{"formula": "Mg14NiBi", "sg": "P-6m2", "xc": "r2SCAN", "ratio of absorption cross-section to particle volume for a small sphere suspended in water at wavelengths of 400 to 700 nm [μm²/μm³]": 7.7, "ratio of absorption cross-section to particle volume for a small sphere suspended in water at wavelengths of 700 to 1350 nm [μm²/μm³]": 2.3}
{"formula": "SrYIn2", "sg": "P4/mmm", "xc": "r2SCAN", "ε2^inter(3 eV)": 8.0, "ε2^inter(5 eV)": 3.9}
{"formula": "LaRh2P2", "sg": "P4/nmm", "xc": "r2SCAN", "remark": "metallic, and in good metals electrons carry most of the heat", "κe (Wiedemann–Franz, 300 K) [W m⁻¹ K⁻¹]": 13, "Pugh ratio (K/G)": 2.22, "speed of sound (longitudinal) [km s⁻¹]": 5.70, "shear wave velocity [km s⁻¹]": 3.02, "average acoustic velocity [km s⁻¹]": 3.38, "Debye temperature [K]": 391, "minimum lattice thermal conductivity [W m⁻¹ K⁻¹]": 0.99}
{"formula": "MgTi2S4", "sg": "C2/m", "xc": "r2SCAN", "stiffness matrix element C11 [GPa]": 122, "stiffness matrix element C12 [GPa]": 34.5, "stiffness matrix element C13 [GPa]": 47.5, "stiffness matrix element C22 [GPa]": 154, "stiffness matrix element C23 [GPa]": 41.9, "stiffness matrix element C33 [GPa]": 138}
{"formula": "LiCaBiF6", "sg": "P-31c", "xc": "r2SCAN", "conduction-band effective mass [m_0]": 1.10}
{"formula": "CaLaRh5As2", "sg": "P4/mmm", "xc": "r2SCAN", "magnitude of the La quadrupole coupling constant [MHz]": 29.9, "highest La NQR frequency [MHz]": 6.40, "main component Vzz of the EFG tensor at As [×10²¹ V/m²]": 13.8, "As quadrupolar asymmetry parameter ηQ": 0.00, "magnitude of the As quadrupole coupling constant [MHz]": 104, "highest As NQR frequency [MHz]": 51.8}
{"formula": "AcMgPuO6", "sg": "P312", "xc": "r2SCAN+U", "m(Pu) [Bohr magnetons]": 1.25, "m(O) [Bohr magnetons]": -0.08}
{"formula": "NbCrGaC", "sg": "P-6m2", "xc": "r2SCAN", "ρλ figure of merit along the worst transport axis [×10⁻¹⁶ Ω m²]": 894}
{"formula": "Ba2Ag(PO4)2", "sg": "C2/m", "xc": "r2SCAN", "electron occupation of the 2p subshell per oxygen atom": 5.1, "VBM-referenced center of mass of the occupied O 2p partial DOS [eV]": -3.14}
{"formula": "Y4GaCSb", "sg": "Cmcm", "xc": "r2SCAN", "main component Vzz of the EFG tensor at Ga [×10²¹ V/m²]": -3.21, "Ga quadrupolar asymmetry parameter ηQ": 0.02, "magnitude of the Ga quadrupole coupling constant [MHz]": 13.3, "highest Ga NQR frequency [MHz]": 6.63, "main component Vzz of the EFG tensor at C [×10²¹ V/m²]": 1.12, "C quadrupolar asymmetry parameter ηQ": 0.13}
{"formula": "C17H18O", "sg": "P-1", "xc": "HSE06", "theoretical Eg (direct) [eV]": 4.61, "theoretical SOC-corrected band gap [eV]": 4.56}
{"formula": "La2Rh3Ga2", "sg": "Cmcm", "xc": "r2SCAN", "heat of formation [eV atom⁻¹]": -0.80}
{"formula": "scandium monosulfide", "sg": "P6_3/mmc", "xc": "r2SCAN", "reflectivity (450 nm) [%]": 48, "reflectivity (550 nm) [%]": 63, "reflectivity (633 nm) [%]": 68, "reflectivity (650 nm) [%]": 68}
{"formula": "HfCoAl3", "sg": "Pnma", "xc": "r2SCAN", "theoretical bandgap [eV]": 0.00}
{"formula": "Ni3GeAs", "sg": "Pmmn", "xc": "r2SCAN", "bare Drude plasma energy [eV]": 4.47, "lowest bare plasma energy over all polarisations [eV]": 3.74, "energy of the lowest-lying plasmon [eV]": 19.41, "−ε1/ε2 at 633 nm": 0.21, "solar absorptivity of the opaque material [%]": 42, "visible light transmittance of a 10 nm film [%]": 35}
{"formula": "Y5Mg4Pd", "sg": "P4/mmm", "xc": "r2SCAN", "mean Y Bader volume [Å3]": 22.0, "mean Mg Bader volume [Å3]": 29.7, "mean Pd Bader volume [Å3]": 33.8}